Computed values

formula & space group & case & functional & result \\
\hline
MoW₂GeC₄ & P3m1 & +0.5% biaxial strain parallel to (112̄0) & r2SCAN+rVV10 & volume 12.6 Å³ per atom \\
Al₂RhIr & Cmme & - & DFT-LDA & density of states within about 0.2 eV of the Fermi level 0.501 states/eV per atom \\
PbCuY₃S₇ & P6₃ & - & GGA-PBEsol & hole mass (harmonic mean over directions) 0.769 m_e; shear modulus (Hill average) 27.75 GPa; Young's modulus (Hill average) 72.39 GPa; elastic constant C11 117.2 GPa; elastic constant C12 45.70 GPa \\
NbWVO9 & P3m1 & - & optB86b-vdW & density of states within about 0.4 eV of the Fermi level 0.544 states/eV per atom; largest spin moment on one atom 0.001 μB \\
Zr₂MgO₅ & Cmcm & - & r2SCAN+D3(BJ)-ATM & mean electron mass 1.57 electron masses \\
Al5P4As & I-4 & - & r2SCAN meta-GGA & volume 20.9 Å³ per atom \\
rhombohedral TiBaO₃ & - & uniaxially strained by +1.5% along [112̄0] & optB88-vdW & energy relative to the unstrained cell 0.806 meV/atom; uniaxial stress, positive in tension 1.565 GPa \\
LuWN3 & P21/m & - & r2SCAN meta-GGA & bulk modulus 87 GPa \\